First-principles data

According to r2SCAN+rVV10, Ti_6 cluster adsorbed on Cu(100) (lowest form found, unreacted with the surface) (remark: this method missed its lab check; a larger cell may hold a lower, longer shape; rests on an intact structure that is metastable against reacting with the surface; its magnetic state differs between methods) has a binding energy per atom against isolated adatoms (positive if bound) of 0.69 eV, an energy to detach one atom as an isolated adatom of 0.89 eV, an energy per atom relative to the bulk metal of 0.74 eV, a binding energy per atom against free atoms (positive if bound) of 4.14 eV, an energy to split into adsorbed clusters of 4 and 2 atoms of 0.89 eV and an energy to split into adsorbed clusters of 3 and 3 atoms of 0.86 eV. According to PBEsol + defect scattering theory, Al3Li (space group Pm-3m) (remark: not checked against measurements; defects are too plentiful for the dilute model) has a residual resistivity per at.% of excess Al (dilute limit, with Al on Li's site as the compensating defect) of 1.72 μΩ cm and a residual resistivity per at.% of excess Li (dilute limit, with Li on Al's site as the compensating defect) of 2.90 μΩ cm. At the ωB97M-V//ωB97X-D3(BJ) level, the electron-induced dipolar dissociation of gaseous InH3(OH2) into H⁻ and InH2(OH2)⁺ (remark: not checked against measurements) shows a thermochemical threshold energy at 0 K of 8.13 eV. At the RPBE//rev-vdW-DF2 level, Ru(10-15) with adsorbed CH2CHCCH (remark: the same calculation in rev-vdW-DF2 missed its lab check on binding energies) shows a harmonic free energy of adsorption at 10 Pa (200 °C) of -1.39 eV, a harmonic free energy of adsorption at 10 Pa (300 °C) of -1.09 eV and a harmonic free energy of adsorption at 10 Pa (400 °C) of -0.79 eV. At the r2SCAN+SOC + Boltzmann transport with a constant mean free path level, NaMo6Se8 (space group R-3) (r2SCAN structure) (remark: the same calculation in r2SCAN missed its lab check) shows an ordinary weak-field Hall coefficient at 295 K (negative if electron-like) (field along a) of 16.0 ×10⁻¹⁰ m³/C, an ordinary weak-field Hall coefficient at 295 K (negative if electron-like) (field along c) of 6.18 ×10⁻¹⁰ m³/C and an ordinary weak-field Hall coefficient at 295 K (negative if electron-like) (averaged over directions) of 12.7 ×10⁻¹⁰ m³/C. According to transition-state theory on rev-vdW-DF2//r2SCAN+rVV10, the reaction O-H* + HfCl4 → O-HfCl3* + HCl at a full inhibitor layer of (dimethylamino)trimethylsilane (bound by SiMe3(NMe2) + H* → SiC3H9* + C2H7N; 2.5 per nm²) on disordered RuO2 layer on Ru(0001), with 3.8 OH per nm² (a model of ruthenium's native oxide) (1.57 nm² cell, gas at 10 Pa) (remark: not checked against measurements; from a constrained structure, not a true saddle; its electronic state is in doubt; one patch of a glass that a learned potential made; other bonds change too; the inhibitors move aside, over an unknown barrier; the top may be a constrained point on the way into the layer; with estimated vibrations) has a log10 of the net rate per site in s⁻¹, ignoring competing reactions (150 °C) of -11.1, a log10 of the net rate per site in s⁻¹, ignoring competing reactions (250 °C) of -9.3 and a log10 of the net rate per site in s⁻¹, ignoring competing reactions (350 °C) of -8.1. According to r2SCAN, the H–O complex (H_i–O_i) in zinc-blende Si0.5Ge0.5 (an ordered alloy, charge +1, C1 symmetry, local vibrational mode: the 4th highest of 5 found about its light atoms) (remark: further local modes may be missing) has a share of the mode's kinetic energy (on a Si 1.72 Å from the defect's O) of 0.37, a share of the mode's kinetic energy (on the defect's O) of 0.36, a share of the mode's kinetic energy (on a Ge 1.94 Å from the defect's O) of 0.09, a share of the mode's kinetic energy (on the defect's H) of 0.05, a share of the mode's kinetic energy (on a nearby Ge) of 0.02 and an angle of the motion from a ⟨111⟩ direction (for the defect's O) of 24 degrees. At the r2SCAN+rVV10 level, antipolar orthorhombic (Pbca) HfO2 with Sc on 6.25% of cation sites, compensating vacancies on 1.56% and uncompensated vacancies on 3.12% of O sites (stress-free, one quasi-random Hf30Sc2O61 cell) (remark: not checked against measurements) shows a shortest edge of the pseudocubic cell of 4.990 Å, a middle edge of the pseudocubic cell of 5.039 Å and a longest edge of the pseudocubic cell of 5.208 Å. At the binary-encounter-Bethe (BEB) theory on Hartree-Fock orbitals with an ωB97M-V threshold level, gaseous Si(OMe)3(OCH2CF3) (name: trimethoxy(2,2,2-trifluoroethoxy)silane) (remark: not checked against measurements) shows an electron-impact ionization rate coefficient (Maxwellian electrons, kT = 2 eV) of 1.8e-16 m³/s, an electron-impact ionization rate coefficient (Maxwellian electrons, kT = 3 eV) of 1.9e-15 m³/s, an electron-impact ionization rate coefficient (Maxwellian electrons, kT = 5 eV) of 1.6e-14 m³/s and an electron-impact ionization rate coefficient (Maxwellian electrons, kT = 10 eV) of 1.1e-13 m³/s. According to HSE06 ΔSCF on r2SCAN geometries, a Ga atom (with a share of the trapped electrons; neighbours O at 1.89 and 1.95 Å; H at 1.62 Å; nearest metal In at 2.61 Å; 1.59 Å from the defect) at an O vacancy holding one H (charge -1; as H on metal; the missing O was bonded to 1 In, 1 Ga and 1 Zn; nearest metals In at 1.5 Å, Ga at 1.6 Å, Ga at 2.6 Å, Ga at 3.5 Å and Ga at 3.6 Å) in non-crystalline InGaZnO4 (remark: not checked against measurements; a learned potential made the glass; the structure isn't a minimum in HSE06; metals trap two of the electrons, and in HSE06 such forms are almost never as stable as charge +1; without the cell's charged background, about 0.2 eV higher per unit of positive charge) has a core-level Ga 2p binding-energy shift (relative to its element's mean in the defect-free film) of -0.58 eV. At the PBEsol on r2SCAN+rVV10 geometries level, a free-standing (100) slab of tetragonal (P42/nmc) HfO2 with 8 cation layers (indexed on a 3.6 × 3.6 × 5.2 Å cell, with 1 × (O replaced by 2 F) on each face per 37 Å² cell) (remark: not checked against measurements) shows an energy of the crystal that it was cut from relative to the bulk monoclinic (P21/c) phase of 134.8 meV per cation. According to ωB97M-V/C-PCM//B3LYP-D4, HCl attack on a Ge(OH)3-OGe(OH)3 cluster representing GeO2 with Ge–O bond rupture in aqueous medium (3 further explicit waters, etchant at 1 mol/L, its parts already together, associative path) (remark: this method missed its lab check) has a Gibbs energy barrier at 25 °C (largest rise from the reactants or any minimum reached first) of 20.2 kJ/mol and a log10 of the Eyring rate per bond in s⁻¹ (25 °C, 1 mol/L of preassociated etchant) of 9.3. At the r2SCAN-D4/SMD//B3LYP-D4 level, H3O⁺-assisted cleavage of the Ge–O bond by HF in water for the GeCl(OH)2-OGeH3 cluster model of GeO2 (3 further explicit waters, etchant at 1 mol/L, its parts already together, associative path) (remark: this method missed its lab check; in ωB97M-V/SMD it lies below a neighboring minimum, so is no barrier from that side) shows a Gibbs energy of the second transition state relative to the separated reactants (H transfer, 25 °C) of 10.3 kJ/mol. According to r2SCAN-D4//ωB97X-D3(BJ), vapor-phase SnF4(AsH3) splitting into neutral SnF4 and AsH3 fragments (remark: not checked against measurements) has a bond dissociation energy at 0 K of 0.48 eV. At the rev-vdW-DF2 level, an ordered monolayer of the amine C8H19N (R-NH2 → RNH2*, R = octyl) on bare (001) surface of the monoclinic polymorph of WO3 (1.84 molecules per nm², 1 per cell) (remark: this kind of calculation missed its lab check) shows a monolayer thickness (from the uncoated surface's top atom to the molecules', not counting H) of 3.4 Å. At the PBEsol on HSE06 geometries level, the mean line of the regular O atoms inside the amorphous SiO2 in a stack of SiO2-on-silicon system with (111) substrate orientation (remark: one small model of the interface) shows a standard deviation over atoms of the initial-state O 1s shift of 0.13 eV.